DFT results

formula, space group, system, theory, average volume per atom [Å3/atom]
W2Si, "Ibam, No. 72", -, PET-OMat-S (machine-learned potential), 15
InAl2GaS6, R3, +1.2% biaxial strain in the (11-20) plane, DFT (LDA), 18
CoNiGeSi, Pmm2, -1.2% biaxial strain in the (010) plane, AM05, 12
ZrTiN2, P-6m2, +0.75% biaxial strain in the (0001) plane, PET-MAD-S 1.6 (machine-learned potential), 11